First-principles data

Formula; Space group; System; Theory; Remark; Result
amorphous In-Ga mixed oxide with a molar In-to-Ga ratio of 3:1; -; "In atom (bonded to 6 O; to 7 O without the defect; 2.56 Å from the defect) at an O vacancy (charge +2; the missing O was bonded to 3 In and 1 Ga; nearest metals In at 2.1 Å, In at 2.2 Å, In at 2.6 Å, Ga at 2.6 Å and In at 3.6 Å)"; DFT-r2SCAN; "not checked against measurements; a learned potential made the glass; without the cell's charged background, about 0.2 eV higher per unit of positive charge; with the core hole its sign may differ"; "ΔEB(In 1s, initial state) with respect to the pristine-film In average -0.14 eV; initial-state In 1s core-level binding energy shift relative to the same atom in the defect-free structure -0.28 eV"
water attack facilitated by H3PO4(aq) on the SiN_x model cluster Si(NH2)2F-NH2 with rupture of the Si–N bond; -; extra explicit waters: 3, etchant: 1 M, mechanism: associative; r2SCAN-D4/SMD//B3LYP-D4; "this method missed its lab check; another of the molecules may react from a side branch more easily; ωB97M-V's Si-N barriers are far below those from measured etch rates"; "overall free-energy barrier ΔG‡ (25 °C, largest climb from the reactants or any earlier minimum) 46.2 kJ mol⁻¹; log10(k_Eyring/s⁻¹) per bond at 25 °C with 1 mol/L etchant 4.7"
wurtzite ZnO(0001) thin-film capacitor with its top and bottom Cu(111) electrodes shorted together; -; 8 cation planes thick, fcc Cu strained to fit the film, abrupt single-domain model, at the interface that the polarization points away from; r2SCAN+rVV10; not checked against measurements; "height of the first electrode layer above the film's outermost cations 2.65 Å; out-of-plane buckling of the electrode's atomic layer adjacent to the film 0.23 Å; total Bader charge in the interface-side half of the electrode slab 3.14 e/nm²; average Bader charge per O atom in the film's outermost O layer -1.22 e; furthest extent of the film's oxygen beyond its last cation layer towards the electrode 0.70 Å"
Cl_Se adjacent to V_Se in the same Se plane, free-standing 2H-MoSe2 single layer; -; -; rev-vdW-DF2; "a lower bound, as the guest's own compounds aren't counted; not checked against measurements"; "E_form of the neutral defect, Mo-rich, Cl reference: Cl2 gas 1.07 eV; E_form of the neutral defect, Se-rich, Cl reference: Cl2 gas 2.92 eV"
monoclinic ZrO2; P21/c; In on Zr's site, charge 0, spin 1/2, about C1 symmetry, nucleus: Zr with 7 O at 2.06 to 2.28 Å, 2.13 Å from the atom with the most spin; DD-PBE0 on HSE06 geometries; "a lower, rearranged state exists; the isotropic part is numerically unsure by about 3 MHz; the isotropic part lacks core polarization"; ⁹¹Zr isotropic hyperfine coupling constant 8.73 MHz
tantalum carbide (TaC); Fm-3m; freestanding 1.79 nm (100) film, conduction along [011] at 300 K, 8 atomic planes thick; PBEsol + non-self-consistent spin-orbit coupling on rescaled r2SCAN geometries; not checked against measurements; "width-normalized ballistic conductance 23.1 G₀/nm; Sharvin conductance per unit area 1.01 ×10¹⁵ S/m²; conductance per unit cross section relative to bulk in the ballistic limit 0.932; conductivity ratio σ/σ_bulk assuming equal, constant relaxation times 0.796"
wurtzite Al0.86B0.14N(0001) thin-film capacitor with its top and bottom Cu(111) electrodes shorted together; -; 8 cation layers thick, ordered alloy with zigzag minority-cation chains, fcc Cu strained to match the film, abrupt interfaces, single domain, layers numbered from the interface the polarization points away from; r2SCAN+rVV10; "not checked against measurements; the electrode is strained by up to 6.1%"; "N(EF) in cation plane 1 0.0035 per eV per cation; N(EF) in cation plane 2 0.00094 per eV per cation; N(EF) in cation plane 3 9.6e-05 per eV per cation; N(EF) in cation plane 4 1.6e-05 per eV per cation; N(EF) in cation plane 5 6.5e-05 per eV per cation; N(EF) in cation plane 6 0.00048 per eV per cation"
reaction Rh(MeCp)(chd)* → Rh(MeCp)* + chd* on Rh(111) precovered with 5.7 NH per nm²; -; 1.57 nm² cell, chd: 1,3-cyclohexadiene; harmonic transition-state theory on r2SCAN+rVV10//rev-vdW-DF2; "the same calculation in rev-vdW-DF2 missed its lab check on clean surfaces' barriers; DFT didn't follow the whole path; the slab's lower magnetic state isn't used; may be too fast, as any rise to the separated fragments isn't counted"; "lg(k_fwd/s⁻¹) at 200 °C -2.3; lg(k_fwd/s⁻¹) at 300 °C 0.5; lg(k_fwd/s⁻¹) at 400 °C 2.4; log10 of the reactive uptake coefficient at 300 °C, excluding site blocking by the layer -8.3"
bare w-ZnO(10-10); -; ordered monolayer of the alcohol C4H10O (R-OH → RO* + H*, R = butyl, H* on a surface anion), 3.98 × 10¹⁴ molecules/cm², 2 per cell; BEEF-vdW on rev-vdW-DF2 geometries; "not checked against measurements; protons moved, so the layer isn't quite the equation's product"; energy change per molecule on reaction of the gas with the uncoated surface (negative if energy is released) -1.32 eV
4H-silicon carbide; P63mc; vacancy–chlorine complex (VSi–ClC), Si_h–C_k site pair, total magnetization 1 μ_B (q = +2) and 2 μ_B (q = +1); DFT-r2SCAN; "the spin is unsure; may be a broken-symmetry spin state; such energies were too low in their lab check"; "vertical emission energy for radiative capture of an electron by the defect in charge state +2 1.92 eV; vertical excitation energy from the defect level to the CBM, initial charge state +1 2.42 eV; vertical photoluminescence energy for hole capture at charge +1 0.18 eV; vertical photoionization energy for hole emission from charge state +2 0.69 eV"
amorphous Na2Si2O5 network; -; one N2 molecule, at one cell's bottleneck, in a ring of 2 Na, 4 Si and 6 O atoms, centred 2.23 Å from the nearest atom of the undisturbed glass, closest contact N to Na 2.44 Å; r2SCAN+rVV10; "not checked against measurements; a learned potential made the glass"; "permeation energy barrier ΔE_perm (top of the easiest pathway through the glass, with the free gas as zero) 1.23 eV; overall diffusion barrier along the optimal minimum-energy path (MEP) through the glass, referenced to the lowest-energy site 1.56 eV; zero-point energy (ZPE) correction to the energy barrier for permeation 0.06 eV"
gaseous Ta(NEtMe)3; -; name: tris(ethylmethylamido)tantalum; G0W0@ωB97X-D3(BJ)//ωB97X-D3(BJ); not checked against measurements; "binding energy of occupied level 7, counted from the highest, with levels of like energy grouped 12.6 eV; binding energy of occupied level 8, counted from the highest, with levels of like energy grouped 13.0 eV; binding energy of occupied level 9, counted from the highest, with levels of like energy grouped 13.3 eV; binding energy of occupied level 10, counted from the highest, with levels of like energy grouped 13.8 eV; binding energy of occupied level 11, counted from the highest, with levels of like energy grouped 14.0 eV; binding energy of occupied level 12, counted from the highest, with levels of like energy grouped 14.5 eV"
argutite (germanium dioxide); -; aluminum–aluminum complex (AlGe–AlGe), charge -1, spin 1/2, about Cs symmetry, nucleus: O with 3 Ge at 1.89 to 1.90 Å, 2.66 Å from the atom with the most spin, mean of 2 alike; DFT-HSE06; -; "¹⁷O isotropic hyperfine coupling constant -2.62 MHz; uniaxial hyperfine constant b of the oxygen-17 nucleus (A∥ = a + 2b) -4.26 MHz; ¹⁷O nuclear quadrupole coupling e²Qq/h 7.74 MHz; ηQ 0.17; local spin population from Voronoi analysis 0.021 electrons; site-projected net spin of s character (PAW sphere) 0.001 electrons"
amorphous Ga-Zn mixed oxide with a molar Ga-to-Zn ratio of 1:1; -; O atom (bonded to 2 Ga and 1 Zn at 1.83 to 1.93 Å), quenched, defect-free, sample ID 5; HSE06 on r2SCAN geometries; "such values missed their lab check; a learned potential made the glass"; C_Q (e²qQ/h) of ¹⁷O 5.70 MHz
ditungsten carbide (W2C); P-31m; bismuth atom occupying a carbon lattice site (BiC), lowest-energy inequivalent site, rich limits bounded by the elemental phases or spontaneous vacancy formation, competing compounds not considered; DFT-r2SCAN; not checked against measurements; "defect formation energy of dissolved Bi, W-rich chemical potentials, bulk Bi reference 9.30 eV; defect formation energy of dissolved Bi, C-rich chemical potentials, bulk Bi reference 9.38 eV"
rhombohedral YOF; R-3m; Ag on Y's site; r2SCAN with HSE06 band edges; "less sure for a partly filled d or f shell; the carriers may be the host's own; a charge may not be stable; the host's gap may be too narrow"; "(2+/0) transition level above the valence band 1.11 eV; (2+/0) transition level below the conduction band 5.53 eV"